First-principles data

Q: What does DFT-r2SCAN give for a neutral N vacancy in VCo3N4 in P-43m?
A: The total magnetic moment change ΔM upon vacancy formation is 0.82 μ_B.